Computed values

Within HSE, Ta3AlC2 (space group P63/mmc) (remark: without LO-TO splitting) is found to have a highest optical phonon frequency at Γ of 724 cm-1. Ge2Si2WZr (space group C2/m, no. 12) was studied in PET-OMAD-S (machine-learned potential) (remark: without LO-TO splitting), where its highest optical phonon frequency at Γ equals 321 cm-1.